DFT results

compound & symmetry & case & theory & remark & result & experimental value \\
\hline
LiAu5Al & P4/mmm, No. 123 & - & LDA & - & theoretical band gap Eg 0.00 eV & - \\
Ag2NiSn & P4/mmm, No. 123 & - & BLYP & - & density of states N(E) averaged over approximately EF ± 0.2 eV 0.591 states/eV per atom; average electron speed at the Fermi level 5.840 10⁵ m/s & - \\
La4Pt4SbAs3 & Imm2 & - & HSE06 & - & formation enthalpy -1.50 eV/atom & - \\
B3N2As & I-4m2, No. 119 & - & SCAN & - & theoretical min. direct gap 1.367 eV & - \\
MgZnSi2P4 & I-4, No. 82 & same cell size and shape as CdZnSi2P4 & r2SCAN & - & theoretical min. direct gap 1.665 eV & - \\
Cd2Hg2ZnS5 & R3m, No. 160 & - & r2SCAN & - & V/N 24.4 Å3/atom & - \\
TiMo2Sb & Ama2 & - & PBEsol & - & density of states N(E) averaged over approximately EF ± 0.2 eV 0.540 states/eV per atom; shear modulus (VRH average) 105.5 GPa; Young's modulus (Voigt–Reuss–Hill average) 270.5 GPa; ν_VRH 0.282; longitudinal wave speed cL in a polycrystal 6.124 km s⁻¹; transverse elastic wave velocity in the polycrystal 3.373 km s⁻¹ & - \\
PbTe2 & I4/mcm, No. 140 & - & r2SCAN & - & V/N 33.8 Å3/atom & - \\
W2STe3 & P-3m1 & - & rVV10 & - & compression modulus 45 GPa & - \\
ZnAl6SiN8 & P-42m, No. 111 & - & HSE06 & - & theoretical min. direct gap 4.021 eV & - \\
HfSe & F-43m & - & SevenNet-l3i5 (machine-learned potential) & - & V/N 27.3 Å3/atom & - \\
NbAgCu4 & F-43m, No. 216 & same cell size and shape as NbRuCu4 & HSE06 & - & density of states N(E) averaged over approximately EF ± 0.2 eV 0.294 states/eV per atom & - \\
Ba2Ag2SeTeH2 & P4mm, No. 99 & - & PBEsol & - & elastic tensor component C33 37.29 GPa; elastic tensor component C44 27.99 GPa; ν_VRH 0.284; longitudinal wave speed cL in a polycrystal 3.219 km s⁻¹; transverse elastic wave velocity in the polycrystal 1.767 km s⁻¹; Debye temperature from elastic constants 209.0 K & - \\
Al6P5As & P-4m2, No. 115 & - & SOGGA11 & doubtful & average electron effective mass 0.28 mₑ & - \\
CaZn7O8 & P3m1, No. 156 & under biaxial strain of +0.75% in the (10-10) plane & HSE06 & - & theoretical band gap Eg 2.78 eV & - \\
BaCdIn3 & I-4m2, No. 119 & - & PBEsol & without LO-TO splitting & ω_max(Γ) 163 cm^-1 & - \\
Ca2SnTe3 & Immm, No. 71 & - & LDA & without LO-TO splitting & ω_max(Γ) 187 cm^-1 & - \\
15R-silicon carbide & R3m, No. 160 & under biaxial strain of +0.8% in the (11-20) plane & r2SCAN & - & softest optical mode frequency at q = 0 (negative if unstable) 169.4 cm^-1 & - \\
Ta7Mo & Cmmm, No. 65 & under biaxial strain of -0.8% in the (010) plane & r2SCAN & - & V/N 17.6 Å3/atom & - \\
Pd4AuIn & C2/m, No. 12 & - & r2SCAN & - & softest optical mode frequency at q = 0 (negative if unstable) 94.37 cm^-1 & - \\
Ta2VIr3Rh3Zn3 & Imm2, No. 44 & - & MACE-MPA-0 (machine-learned potential) & - & formation enthalpy -0.54 eV/atom & - \\
FrCsRhF5 & Pmmm & - & HSEsol & - & transverse elastic wave velocity in the polycrystal 1.698 km s⁻¹; Debye temperature from elastic constants 201.1 K & - \\
Sr2ZnSe2F2 & P-4m2, No. 115 & - & evGW@r2SCAN & - & theoretical band gap Eg 4.23 eV & - \\
YLaAgCu & F-43m, No. 216 & - & PBEsol & - & Drude plasma energy ħω_p averaged over directions 4.644 eV; direction-averaged resistivity scaling figure of merit (ρ0λ) 12.20 10⁻¹⁶ Ω m²; ν_VRH 0.349; longitudinal wave speed cL in a polycrystal 3.689 km s⁻¹; transverse elastic wave velocity in the polycrystal 1.775 km s⁻¹; Debye temperature from elastic constants 207.6 K & - \\
KLiZnSe2 & I-4m2, No. 119 & - & PBEsol & - & average electron effective mass 0.19 mₑ & - \\
SbTe2 & C2/m, No. 12 & same cell size and shape as AsTe2 & PBEsol+D3 & - & density of states N(E) averaged over approximately EF ± 0.2 eV 0.449 states/eV per atom & - \\
ZrCoNiZn & F-43m, No. 216 & - & MS-B86bl & - & density of states N(E) averaged over approximately EF ± 0.2 eV 0.840 states/eV per atom; average electron speed at the Fermi level 2.987 10⁵ m/s & - \\
NaLi3TiS4 & P-43m, No. 215 & - & r2SCAN & - & theoretical band gap Eg 2.99 eV & - \\
pyrite-type SiO2 & Pa-3 & - & PET-OMAD-S (machine-learned potential) & - & longitudinal wave speed cL in a polycrystal 11.78 km s⁻¹; transverse elastic wave velocity in the polycrystal 7.007 km s⁻¹; Debye temperature from elastic constants 1187 K & SiO2 (amorphous): longitudinal speed of sound 5.96 km/s (typical value for silica optical fibre), transverse speed of sound 3.76 km/s; SiO2 (α-quartz, P3121): Debye temperature 558 K (low-temperature limit) \\
ScRhCuMg & F-43m, No. 216 & - & PET-OMAD-S (machine-learned potential) & - & formation enthalpy -0.48 eV/atom & - \\
Ti6IrBi & Pm-3, No. 200 & +1.5% (001) biaxial strain, out-of-plane dimension fixed & HISS & - & strain energy 8.752 meV atom⁻¹; average in-plane stress (tensile positive) 5.360 GPa & - \\
Eu4PtPd & C2/m, No. 12 & - & PBEsol & - & ⟨dNN⟩ (Eu site, 3-fold coordination) 2.873 Å & - \\